Calculated properties

K$_{6}$Si$_{2}$O$_{7}$ (P2$_{1}$/c, No. 14), vacant O site, site 4e at 0.43 0.66 0.63, in the growth that favours it most by r²SCAN with HSE06 band edges (remark: further charges may be stable) => formation energy in the +2 charge state with the Fermi level at the valence band maximum -4.79 eV, formation energy in the +1 charge state with the Fermi level at the valence band maximum -1.65 eV, formation energy in the 0 charge state with the Fermi level at the valence band maximum 1.10 eV
AgCuInF6 (C2/c), (001) surface, ending in half a plane of Ag over F, from the bulk band edges by HSE06 => IP 7.3 eV
diamond cubic Si (Fd-3m), B on Si's site next to Te on Si's site by r²SCAN => binding energy of the complex (B$_\text{Si}$′ + Te$_\text{Si}^{••}$ ⇌ (B$_\text{Si}$–Te$_\text{Si}$)$^{•}$, isolated defects minus complex) 0.91 eV, binding energy of the complex (B$_\text{Si}$′ + Te$_\text{Si}^{•}$ ⇌ (B$_\text{Si}$–Te$_\text{Si}$)$^{×}$, isolated defects minus complex) 0.61 eV
Sc2TiRh5B2 (P4/mbm), neutral Rh vacancy, site 2c at 0 0.5 0.5, Rh-rich by r²SCAN => E$_{f}$ 2.5 eV
ZrPO$_{4}$F (C2/c, No. 15), substitutional Pm impurity at the Zr site by r²SCAN with HSE06 band edges (remark: further charges may be stable) => full width at half maximum of the emission band at room temperature for electron capture at charge 0 0.85 eV
ZnMg$_{4}$O$_{5}$ (C2/m, No. 12), substitutional Li impurity at the Mg site, site 4i at 0.2 0 0.8, in the growth that favours it most by r²SCAN with HSE06 band edges (remark: further charges may be stable) => defect formation energy at mid-gap -0.51 eV
GaZnGd (P6$_{3}$/mmc, No. 194), (10$\bar{1}$2) face, terminated by ZnGa over 2 Gd by r²SCAN => surface energy σ 1.2 J m-2
melilite-type ZnSr$_{2}$Si$_{2}$O$_{7}$, substitutional Nd impurity at the Sr site by r²SCAN with HSE06 band edges (remark: further charges may be stable; 4f levels left out) => (+/0) thermodynamic transition level above the valence band edge 5.16 eV, (+/0) thermodynamic transition level below the conduction band edge 0.65 eV
CdHg$_{3}$S$_{4}$ (I$\bar{4}$2m, No. 121), vacant S site by HSE06 (remark: further charges may be stable) => (2+/+) thermodynamic transition level above the valence band edge 0.81 eV, (2+/+) thermodynamic transition level below the conduction band edge 0.01 eV, (+/0) thermodynamic transition level above the valence band edge 0.82 eV, (+/0) thermodynamic transition level below the conduction band edge 0.00 eV
MoSeS (P$\bar{3}$m1, No. 164), substitutional Ni impurity at the Mo site, in the growth that favours it most by r²SCAN+rVV10 with HSE06 band edges (remark: further charges may be stable) => formation energy in the -4 charge state with the Fermi level at the valence band maximum 7.21 eV
Heusler ScPd2In (Fm-3m), (111) surface, ending in Sc over Pd by r²SCAN => workfunction 2.8 eV
NdBa$_{2}$SbO$_{6}$ (R$\bar{3}$, No. 148), Sb on the Nd site by r²SCAN with HSE06 band edges (remark: 4f levels left out) => (2+/0) thermodynamic transition level above the valence band edge 2.95 eV, (2+/0) thermodynamic transition level below the conduction band edge 2.77 eV, (0/2-) thermodynamic transition level above the valence band edge 4.52 eV, (0/2-) thermodynamic transition level below the conduction band edge 1.20 eV, (2-/4-) thermodynamic transition level above the valence band edge 4.56 eV, (2-/4-) thermodynamic transition level below the conduction band edge 1.16 eV
CuLa$_{3}$SiS$_{7}$ (P6$_{3}$, No. 173), substitutional F impurity at the S site, site 6c at 0.12 0.59 0.28, in the growth that favours it most by r²SCAN with HSE06 band edges => formation energy in the +1 charge state with the Fermi level at the valence band maximum -0.57 eV, formation energy in the -1 charge state with the Fermi level at the valence band maximum 3.98 eV
Lu$_{2}$CaO$_{4}$ (Pnma, No. 62), substitutional Cl impurity at the O site, site 4c at 0.08 0.25 0.58, in the growth that favours it most by r²SCAN with HSE06 band edges (remark: further charges may be stable) => formation energy in the +1 charge state with the Fermi level at the valence band maximum -2.17 eV
B19 VPt (Pmma), neutral V vacancy, V-rich by r²SCAN => formation energy without structural relaxation 2.77 eV, net magnetic moment change Δμ 1.7 Bohr magnetons
tetragonal EuPd2P2 (#139) by r²SCAN => computed bandgap energy 0.0 eV